{"formula": "In3AlAs4", "sg": "P-4m2", "case": "Ga dopant on an In site (site 1 of 2), substituted fraction x = 1/12", "xc": "HSE", "calculated max. energy gap near EF [eV]": 0.920, "calculated occupied-unoccupied gap [eV]": 0.920}
{"formula": "Mg2HgTe3", "sg": "Cc", "case": "Ag substituting for Mg (site 1 of 2), 25% Ag", "xc": "PBEsol+D3", "calculated max. energy gap near EF [eV]": 0.748, "calculated occupied-unoccupied gap [eV]": 0.000}